Simulation summary

compound	space group	system	method	density of states within about 0.4 eV of the Fermi level [states/eV per atom]
In₂Au₅Pd	Pbam	Zn_In center, 25% Zn	HSE06	0.276
Pt₇HfCa₂P₃	I4̄m2	V_Pt⁰ center (site 1 of 4), 26-atom cell	r²SCAN	0.312